transition-state theory on rev-vdW-DF2//r2SCAN+rVV10 predicts that the reaction N-H* + Sn(tBu)(NMe2)3 → N-Sn(tBu)(NMe2)2* + HNMe2 (first ligand exchange) on β-Si3N4(0001) (NH2: 6.0/nm², NH: 6.0/nm²) (1.50 nm² supercell) (remark: r2SCAN+rVV10 missed its lab check on barriers) has a base-10 log of the elementary-step rate constant, in s⁻¹, from the adsorbed initial state at 100 °C of -2.8, a base-10 log of the elementary-step rate constant, in s⁻¹, from the adsorbed initial state at 200 °C of 0.5, a base-10 log of the elementary-step rate constant, in s⁻¹, from the adsorbed initial state at 300 °C of 2.7 and a base-10 log of the elementary-step rate constant, in s⁻¹, from the adsorbed initial state at 400 °C of 4.2. transition-state theory on HSE06-D3(BJ)//r2SCAN+rVV10 with a CCSD(T) cluster correction gives the reaction O-H* + SnMe4 → O-SnMe3* + CH4 (first ligand exchange) on hydroxylated α-cristobalite SiO2(101) (single silanols, 4.9 OH/nm²) (1.63 nm² supercell) (remark: r2SCAN+rVV10 missed its lab check on barriers) a base-10 log of the elementary-step rate constant, in s⁻¹, from the adsorbed initial state at 100 °C of -5.7, a base-10 log of the elementary-step rate constant, in s⁻¹, from the adsorbed initial state at 200 °C of -2.0, a base-10 log of the elementary-step rate constant, in s⁻¹, from the adsorbed initial state at 300 °C of 0.4 and a base-10 log of the elementary-step rate constant, in s⁻¹, from the adsorbed initial state at 400 °C of 2.0.